{"formula": "C10H12CdN4O4", "sg": "P-1", "case": "(01-1) surface, ending in H over N, H, H, CNH (out of CONH), C, H, 2 C (out of C3O), 2 H, C3O, CON (out of CONH), H and N, from the bulk band edges", "xc": "r²SCAN+rVV10", "electron affinity χ [eV]": 1.29}
{"formula": "As1 O7 P1 Zn2", "sg": "Cm", "case": "(010) facet, outermost layer Zn, subsurface O, from the bulk band edges", "xc": "DFT (r2SCAN)", "electron affinity χ [eV]": 3.64}
{"formula": "PdF2-type magnesium difluoride", "case": "(110) facet, outermost layer F, subsurface Mg2F2, from the bulk band edges", "xc": "hybrid DFT (HSE06)", "electron affinity χ [eV]": 0.85}
{"formula": "AgHfO(PO4)", "sg": "C2/c", "case": "(100) surface, ending in O over O and AgHfOP, from the bulk band edges", "xc": "DFT (r2SCAN)", "electron affinity χ [eV]": 3.13}
{"formula": "SeO2", "sg": "P42/mbc", "case": "(100) surface, ending in O over SeO2, from the bulk band edges", "xc": "hybrid DFT (HSE06)", "electron affinity χ [eV]": 4.17}
{"formula": "Ge1 Mn1 O4", "sg": "Cmmm", "case": "(110) facet, outermost layer O, subsurface Ge, from the bulk band edges", "xc": "r²SCAN+U", "electron affinity χ [eV]": 7.24}
{"formula": "Cd3 Mg2 Se5", "sg": "I-4m2", "case": "(1110) facet, outermost layer Cd3 Mg2 Se5, subsurface Cd3 Mg2 Se5, from the bulk band edges", "xc": "r²SCAN+rVV10", "electron affinity χ [eV]": 4.41}
{"formula": "ScVO3", "sg": "Pnma", "case": "(001) surface, ending in 2 O over O, from the bulk band edges", "xc": "hybrid DFT (HSE06)", "electron affinity χ [eV]": 2.65}
{"formula": "Ba1 S4 Sr3", "sg": "P4/mmm", "case": "(001) facet, outermost layer BaS, subsurface SrS, from the bulk band edges", "xc": "hybrid DFT (HSE06)", "electron affinity χ [eV]": 1.27}
{"formula": "SrAg2SnSe2S2", "sg": "C2", "case": "(10-1) surface, ending in SeS over Ag, from the bulk band edges", "xc": "r²SCAN+rVV10", "electron affinity χ [eV]": 4.59}
{"formula": "Ba3 P3 Sn1", "sg": "P21/c", "case": "(010) facet, outermost layer Ba, subsurface P, from the bulk band edges", "xc": "hybrid DFT (HSE06)", "electron affinity χ [eV]": 1.32}
{"formula": "Al1 La3 Ni1 S7", "sg": "P63", "case": "(10-10) facet, outermost layer S, subsurface 2 Ni, from the bulk band edges", "xc": "DFT (r2SCAN)", "electron affinity χ [eV]": 4.60}
{"formula": "yttrium oxytungstate (Y2WO6)", "sg": "P212121", "case": "(011) facet, outermost layer a half layer of O, subsurface O, from the bulk band edges", "xc": "hybrid DFT (HSE06)", "electron affinity χ [eV]": 2.24}
{"formula": "Ba5 S1 Se4", "sg": "Immm", "case": "(001) facet, outermost layer a half layer of BaSe, subsurface BaSe, BaSe and BaSe, from the bulk band edges", "xc": "hybrid DFT (HSE06)", "electron affinity χ [eV]": 2.11}
{"formula": "chalcopyrite CGSe", "case": "(110) facet, outermost layer CuGaSe2, subsurface CuGaSe2, from the bulk band edges", "xc": "DFT (r2SCAN)", "electron affinity χ [eV]": 4.49, "observed": "CuGaSe2 (I-42d): electron affinity 4 eV"}
{"formula": "BiInS3", "sg": "P21/m", "case": "(001) surface, ending in S over Bi, from the bulk band edges", "xc": "hybrid DFT (HSE06)", "electron affinity χ [eV]": 4.51}